Computed values

* CaTlInBrCl3 in No. 8: DFT-LDA (remark: doubtful: it includes the strain energy of another functional's geometry) E_form -1.6 eV per atom
* Ba3Mg2As4 in No. 12: optB86b-vdW (remark: doubtful: it includes the strain energy of another functional's geometry) E_form -1.1 eV per atom
* BiPTe2I2 in No. 6: PBEsol+D3 E_form -0.3 eV per atom
* YGaAl2N4 in No. 111: DFT (PBEsol) E_form -1.1 eV per atom
* Sr4SnS5 in No. 166: DFT (PBEsol) E_form -1.8 eV per atom
* NaIrS2 in R-3m: optB88-vdW E_form -0.9 eV per atom
* Sn7Ge3Pb2 in No. 156: DFT-LDA E_form 0.1 eV per atom
* La2Hf2O5Se2 in I4/mmm: DFT-LDA E_form -3.4 eV per atom
* CsSrCO3F in No. 187: r2SCAN meta-GGA E_form -2.6 eV per atom
* SrPtCuZn in No. 160: r2SCAN meta-GGA E_form -0.5 eV per atom
* Sc2Nb2SnGe in No. 74: AM05 (remark: doubtful: it includes the strain energy of another functional's geometry) E_form -0.5 eV per atom
* HfMoCu in No. 129: r2SCAN meta-GGA E_form -0.2 eV per atom